We ran HSE06-D3(BJ)//r2SCAN+rVV10 on the reaction O-H* + Hf(MeCp)2Me(OMe) → O-Hf(MeCp)2(OMe)* + CH4 (Hf(MeCp)2Me(OMe) = methoxo(methyl)bis(methylcyclopentadienyl)hafnium) on OH/4H-SiC(0001) (one OH on every first-layer Si) (A = 0.98 nm² per cell) (remark: not checked against measurements; on the hexagonally stacked one of this polytype's two terraces) and found that its reaction energy to the adsorbed products, relative to the separated reactants is -1.26 eV, its reaction energy including product desorption, relative to the separated reactants is -1.05 eV, its E(separated products) − E(separated reactants), with the surface annealed is -1.63 eV and its byproduct desorption energy, E_des is 0.21 eV.